With HSE06, we obtain for intermetallic IrSn₄(100) surface (space group P4/nbm, no. 125) (6.3 Å slab) (remark: doubtful: it includes the strain energy of another functional's geometry) a surface energy γ of 0.67 J/m².
With r²SCAN, we obtain for the (100) facet of cesium zinc tin telluride Cs₂ZnSnTe₄ (space group I4̄2m, no. 121) (18.0 Å slab) a surface energy γ of 0.19 J/m².
With r²SCAN, we obtain for Ag₂HgGeSSe₃(010) surface (space group Cm, no. 8) (8.3 Å slab) a surface energy γ of 0.29 J/m².
With PET-OMat-S (machine-learned potential), we obtain for intermetallic Ag₃Al(112̄0) surface (space group P6̄m2, no. 187) (5.8 Å slab) a surface energy γ of 0.86 J/m².
With r²SCAN, we obtain for intermetallic Mn₃Ga₂Al(010) surface (space group Cmmm, no. 65) (11.4 Å slab) a surface energy γ of 1.23 J/m².
Calculations on the (11-20) surface of LiSnBr3 (space group R3c) (14.4 Å film) with rev-vdW-DF2 (remark: doubtful: it includes the strain energy of another functional's geometry) yield a surface energy γ of 0.27 J/m².
With EAM (force field), we obtain for intermetallic Fe₂Co(112̄0) surface (space group P6̄m2, no. 187) (3.6 Å slab) a surface energy γ of 1.87 J/m².
With GGA-PBEsol, we obtain for the (112̄0) facet of molybdenum aluminum nitride MoAlN₂ (space group P3m1, no. 156) (7.5 Å slab) a surface energy γ of 1.39 J/m².
With HSE06, we obtain for intermetallic CaRhBi(110) surface (space group Pnma, no. 62) (7.9 Å slab) (remark: doubtful: it includes the strain energy of another functional's geometry) a surface energy γ of 1.00 J/m².
Calculations on the (010) facet of silver gold sulfide AgAuS₂ (space group C2/m, no. 12) (7.2 Å slab) with LDA (remark: doubtful: it includes the strain energy of another functional's geometry) yield a surface energy γ of 1.10 J/m².
Calculations on the (101) surface of Ti4CuBi2 (space group I4/mcm) (10.9 Å film) with HSE06 (remark: doubtful: it includes the strain energy of another functional's geometry) yield a surface energy γ of 1.40 J/m².
With r²SCAN, we obtain for intermetallic PdGaAl(100) surface (space group I4mm, no. 107) (5.0 Å slab) a surface energy γ of 1.24 J/m².
Calculations on L12 Pt₃In(311) surface (space group Pm3̄m, no. 221) (6.0 Å slab) with r2SCAN+SOC (remark: doubtful: it includes the strain energy of another functional's geometry) yield a surface energy γ of 1.75 J/m².
Calculations on intermetallic Rh₂PdSn(100) surface (space group I4/mmm, no. 139) (8.1 Å slab) with PET-OMAD-S (machine-learned potential) yield a surface energy γ of 1.75 J/m².
With HSE06, we obtain for PtSbAs(100) surface (space group P2₁/c, no. 14) (12.5 Å slab) (remark: doubtful: it includes the strain energy of another functional's geometry) a surface energy γ of 0.90 J/m².
Calculations on the (001) surface of TaPt8 (space group I4/mmm) (7.8 Å film) with GGA-PBEsol yield a surface energy γ of 2.55 J/m².
With r²SCAN, we obtain for the (112̄0) facet of calcium yttrium sulfide CaYS₂ (space group P6₃/mmc, no. 194) (3.9 Å slab) a surface energy γ of 0.94 J/m².
With LDA, we obtain for the (001) surface of alpha-cristobalite SiO2 (space group P41212) (5.3 Å film) (remark: doubtful: it includes the strain energy of another functional's geometry) a surface energy γ of 2.16 J/m². Experiment gives SiO2 (amorphous) a mean surface energy of 0.26 J/m² (siloxane (Si-O-Si) surface).
Calculations on intermetallic ZrIn₂Al(100) surface (space group I4/mmm, no. 139) (4.1 Å slab) with r2SCAN+D3(BJ) yield a surface energy γ of 1.55 J/m².
With GGA-PBEsol, we obtain for the (010) surface of HgSbTeI (space group Cm) (8.5 Å film) a surface energy γ of 0.31 J/m².
With r2SCAN+rVV10, we obtain for intermetallic Sc₆NiGa₅(010) surface (space group Cmmm, no. 65) (13.9 Å slab) (remark: doubtful: it includes the strain energy of another functional's geometry) a surface energy γ of 1.40 J/m².
Calculations on the (010) facet of vanadium nickel germanide VNi₂Ge (space group P2₁/m, no. 11) (7.6 Å slab) with r²SCAN yield a surface energy γ of 1.89 J/m².
With HSE06, we obtain for the (100) surface of Sr3PdCu (space group P21/m) (14.1 Å film) (remark: doubtful: it includes the strain energy of another functional's geometry) a surface energy γ of 0.47 J/m².
Calculations on Cs₂SnCl₄Br₂(100) surface (space group I4/mmm, no. 139) (7.5 Å slab) with r2SCAN+SOC (remark: doubtful: it includes the strain energy of another functional's geometry) yield a surface energy γ of 0.11 J/m².